Computed values

compound, space group, system, method, remark, ΔE_f [eV/atom]
Ti2Au2AlTl, "P-4m2, no. 115", -, PET-OMat-S (machine-learned potential), -, -0.25
KLaHf2O6, Amm2, started as Amm2, MACE-MPA-0 (machine-learned potential), -, -3.45
Zr5Sn2C3, R-3m, -, PBEsol, -, -0.93
InAl2B5N8, "P3m1, no. 156", -, r2SCAN+D3(BJ)-ATM, -, -0.31
Cd2ZnO2Cl2, "C2/m, no. 12", -, PBEsol, -, -1.13
Pd3Ni3Ag2AuGa6, "R3, no. 146", -, r2SCAN+rVV10, -, -0.28
VMoB2, "Amm2, no. 38", -, PBEsol, -, -0.75
Nb3WAl2C2, P3m1, -, PET-OMat-S (machine-learned potential), -, -0.41
MoPt3Si2, P4/mmm, -, LDA, -, -0.25
ordered CdSiSb0.5P0.5As, "C2, no. 5", -, r2SCAN, -, -0.15
SnGeTe3, "P-31m, no. 162", -, r2SCAN+rVV10, -, -0.16
AuBiOSe, P4/nmm, -, r2SCAN, -, -0.58
Ta2W2Ir, "I4/mmm, no. 139", -, vdW-DF3-opt2, -, -0.21
Sn2C3, "Imm2, no. 44", -, r2SCAN-L, doubtful: it includes the strain energy of another functional's geometry, 1.11
Li2PtBr6, "Fm-3m, no. 225", -, HSE06, -, -0.83
SrNiPdSi, "P-6m2, no. 187", -, PET-OMat-S (machine-learned potential), -, -0.57
HfPt2SSe5, Cm, -, PET-OMAD-S+D3(BJ) (machine-learned potential), doubtful: it relaxed to a cell whose proportions differ from the given one's by over 8%, -0.70
SrPtP6, "C2/m, no. 12", -, PBEsol, -, -0.46
Mn5Ru, "P-62m, no. 189", -, r2SCAN+rVV10, -, 0.41
Pt2Sn3, "P21/m, no. 11", -, MACE-MPA-0 (machine-learned potential), -, -0.45
CaMn2As2, "P4/nmm, no. 129", -, PBEsol, not the ground state, -0.36
BGa3Al3Sb7, "R3m, no. 160", -, MS0, doubtful: it includes the strain energy of another functional's geometry, -0.04
Pd3Pb4, "R-3m, no. 166", -, vdW-DF2, -, -0.21
Ta3WO6, "R3, no. 146", -, PBEsol, -, -2.04